crystal; symmetry; case; method; result
CoAg2Cu3; P-3m1, no. 164; (10-10) facet, 4.6 Å thick layer; r2SCAN; "density of states within about 0.2 eV of the Fermi level 0.417 states/eV per atom; spin polarisation near the Fermi level -31.15 %; largest spin moment on one atom 2.038 μB"
HfTaSi; I4/mmm, no. 139; -; MACE-MPA-0 (machine-learned potential); lowest optical phonon at the zone centre (negative if imaginary) 89.58 cm⁻¹
BaIn; Cmcm, no. 63; (010) facet, 18.7 Å thick layer; PBEsol; surface energy 0.40 J/m2
BaRu2Ge2; Fddd, no. 70; (100) facet, 6.3 Å thick layer; PBEsol; work function 3.80 eV
Sr4Ga3Ge; Pmm2, no. 25; V_Ga (q = 0) defect (site 2 of 3), 32-atom supercell; r2SCAN; largest shift of a host atom 0.175 Å
Hf3C2Sb; P63/mmc, no. 194; C_i (q = 0) defect, 36-atom supercell; MS0; density of states within about 0.4 eV of the Fermi level 0.293 states/eV per atom
Mg2SnSiAs4; I-4, no. 82; (100) facet, 9.0 Å thick layer; r2SCAN; surface energy 0.88 J/m2
β-Y2Si2O7; C2/m; B substituting for Si, 1 in 6; HSE06; "calculated widest gap near the Fermi level 3.888 eV; calculated gap between filled and empty levels 2.295 eV; net spin moment of the cell 1 μB; largest spin moment on one atom 0.663 μB"